According to a mean-field microkinetic model on optB88-vdW//rev-vdW-DF2 (worse than guessing on published processes), thermal ALD of Pt on Pt(111) from Pt(acac)2, then SiH4 (doses: 10 Pa for 2 s then 100 Pa for 10 s, with 5 s purges, acac: acetylacetonate) (remark: this model missed its lab check; the model has no sink for the precursor's carbon, so any that stays limits growth; saturation is unsure, as dense layers rebuild the surface; no growth of Pt, with solid Si favoured; that may be false, as this functional puts deposition too far uphill) has a net Pt gain per ALD cycle at a substrate temperature of 200 °C of 0.00 atoms/nm² and a net Pt gain per ALD cycle at a substrate temperature of 300 °C of 0.12 atoms/nm².